Computed values

compound & symmetry & case & theory & remark & computed bandgap [eV] & experiment \\
\hline
SrPbSSe & R3m & cell parameters taken from SrCaSSe & HSE06 & - & 2.25 & - \\
CdSe & P6$_{3}$/mmc & relaxed from C2/m & PBEsol & doubtful: the gap is so narrow that the bands may be crossed or inverted & 0.13 & CdSe (hexagonal): band gap 1.75 eV (A valence band) \\
ordered Ta$_{4}$CoAl$_{0.5}$Ga$_{0.5}$ & P422 & -2% biaxial strain parallel to (001) & HSE06 & - & 0.00 & - \\
Ir$_{5}$Co$_{7}$ & P3m1 & - & r2SCAN & not the ground state & 0.00 & - \\